Calculated properties

Within r²SCAN+rVV10, a surface N atom (bonded to 4 Si; 1.9 Å below the adsorbate-free surface's top heavy atom; one of 3 alike) beside intact adsorbed SiMe3(NMe2) on clean (101̄0) surface of β-Si₃N₄ (0.76 nm⁻² coverage) (remark: a bond of the surface opens) is found to have a smallest bonded N–Si distance of 1.85 Å and a distance from N to its farthest bonded Si neighbor of 2.08 Å.